| Compound | Case | Functional | Remark | ε(+2/+1) − E_VBM of bixbyite In2O3 [eV] |
|---|---|---|---|---|
| near-interface V_O, a-Al2O3 on bixbyite In2O3(001) | 0.1 Å into the amorphous Al2O3 from interface 1, at a site bonded to 2 Al + 2 In | HISS | one site in one model; a metastable level in HSE06; a nearby site is lower; a lower state of another sort isn't counted; includes a wider rearrangement of the stack; not converged with the cell's size; a lower structure may be missing; the same calculation in HSE06 missed its lab check | 3.42 |